DFT results

## AlO(OH) [Pmn21]
r²SCAN results
density ρ: 3.54 g/cm^3
E_compound − E_competing phases: 26 meV per atom
energy of cohesion: 5.37 eV per atom
observed: density 3.533 g/cm³ (δ)